Computed values

Mg₂Hg₅S₇ in #160, shear strain of +4.5% between the [0001] and [11̄00] directions by DFT (LDA) → computed E_gap 0.00 eV